crystal, symmetry, case, method, remark, substitutional energy [eV]
Y2PtSi3, P6/mmm, "Hf substituting for Y (next to 12 Si), 1 in 8", optB88-vdW, doubtful: it includes the strain energy of another functional's geometry, 1.51